Simulation summary

Q: What does DFT-r2SCAN give for a Zn atom (bonded to 4 O; 3.24 Å from the defect) at an O vacancy (charge 0; the missing O was bonded to 2 In, 1 Ga and 1 Zn; nearest metals In at 2.0 Å, In at 2.1 Å, Ga at 2.4 Å, Zn at 2.4 Å and In at 3.2 Å) in amorphous form of InGaZnO₄ (remark: not checked against measurements; a learned potential made the glass; with the core hole its sign may differ)?
A: The initial-state Zn 1s core-level binding energy shift relative to the Zn average in the defect-free film is -0.08 eV and the initial-state contribution to the Zn 1s binding energy shift, referenced to the same atom with no defect present is 0.27 eV.

Q: What does DFT-PBEsol give for the anatase phase of TiO₂ ((001) film at +0.5% biaxial strain, space group I41/amd) (remark: not checked against measurements)?
A: The wavenumber of the lowest-lying optic mode at the Brillouin-zone centre (24-atom cell, no LO–TO splitting) is 68 cm⁻¹ and the Gamma-point frequency of the top optical branch (24-atom cell, nonanalytic term omitted) is 798 cm⁻¹.

Task: estimate the PBEsol ΔSCF on HSE06 geometries result for an O atom (bonded to 3 Si at 1.76 to 1.79 Å; 2.5 Å from the defect's centre; 2.3 Å into the Si from the interface) at interstitial H (charge +1; 0.9 Å into the Si from the interface) in a stack of Si₄O₅N₂-covered Si(001) (remark: atoms' shifts narrowly missed their lab check; one small model of the interface; includes this model's interface dipole).
Answer: O 1s BE shift (reference: mean peak position inside the amorphous Si₄O₅N₂, defect absent) 0.61 eV, O 1s initial-state shift with respect to the average binding energy in the interior of the amorphous Si₄O₅N₂ without the defect 1.92 eV and O 1s final-state shift, referenced to the mean peak position in the interior of the pristine amorphous Si₄O₅N₂ -1.31 eV

Task: estimate the DFT-PBEsol result for polar orthorhombic (Pca21) Hf0.5Zr0.5O2 with Ba on 3.12% of the cation sites and compensating vacancies on 1.56% of the O sites ((001) film at -2% biaxial strain, one quasi-random Zr16Hf15BaO63 cell) (remark: not checked against measurements).
Answer: mean static relative permittivity at constant strain 23.0, static dielectric constant normal to the film at fixed strain 25.1, mean optical dielectric constant 5.33, low-frequency dielectric constant along [100], the long axis, at constant strain 20.2, εb at fixed strain (static) 23.7 and static dielectric tensor component ε33 at fixed strain, with 3 along the polar axis c 25.1